[r2SCAN on r2SCAN+rVV10 geometries] Ir(111), with a quarter layer of O in fcc hollows (2×2), surface Ir atom (bonded to H and 9 Ir; 1.2 Å below the adsorbate-free surface's top heavy atom; one of 2 alike) beside reacted GeH4 (split into GeH2 (on Ir) and 2 × H (on Ir)), coverage 0.98 per nm² (remark: other products may be lower): Bader charge of Ir (ground state) = -0.01 e, Bader charge of Ir (with the core hole, counting its charge) = -0.20 e